With PBEsol, we obtain for sulfur replacing oxygen (site 2 of 4) in ferric niobate [C2/m] (substitution level 1/24) (remark: not the ground state; doubtful: two programs disagree under PBEsol) a substitution energy of 3.1 eV. Calculations on copper replacing zinc (next to 1 S and 3 Se) in MgZnSSe [Cm] (substitution level 1/8) with PBEsol (remark: doubtful) yield a substitution energy of 1.7 eV. With LAK, we obtain for phosphorus replacing magnesium in magnesium dioxide [Pa-3] (substitution level 1/8) (remark: doubtful: it includes the strain energy of another functional's geometry) a substitution energy of 5.7 eV. With LDA, we obtain for Se substituting for P (site 1 of 6) in InAlP2 [Cm] (1 in 18) (remark: doubtful: it includes the strain energy of another functional's geometry) a substitution energy of 0.3 eV. With optB88-vdW, we obtain for lead replacing silicon in La2PdSi3 [P6/mmm] (substitution level 1/12) (remark: doubtful: it includes the strain energy of another functional's geometry) a substitution energy of 1.6 eV. With PBEsol, we obtain for germanium replacing aluminum in aluminium orthovanadate [P2/c] (substitution level 1/4) a substitution energy of 3.6 eV. Calculations on hafnium replacing scandium (site 1 of 3) in Sc3ZrGe2C2 [P3m1] (substitution level 1/12) with r²SCAN yield a substitution energy of -0.4 eV. Calculations on barium replacing potassium in K3Ir2O6 [R-3] (substitution level 1/12) with r²SCAN (remark: doubtful) yield a substitution energy of -2.8 eV.